Calculated properties

According to GGA-PBEsol, monoclinic Ca₂Mg₁₀AlGa₃ [C2] has an average distance d_avg from Ga to the 9 nearest atoms of 2.904 Å and an average distance d_avg from Al to the 9 nearest atoms of 2.941 Å.

According to r²SCAN, orthorhombic Sr₂Mg₂GaSn [Pmc2₁] has an average distance d_avg from Ga to the 9 nearest atoms of 3.196 Å.